DFT results

GGA-PBEsol run on rock salt zirconium nitride, (001)-oriented surface, film 11.5 angstroms in thickness finished: work function φ = 2.5 eV [measured: ZrN (Fm-3m): work function = 3.9 eV]
MACE-MPA-0 (machine-learned potential) run on spinel MgRh₂O₄, Zn dopant on a Mg site, substitution level 1/4 finished: substitution energy E_sub = 2.4 eV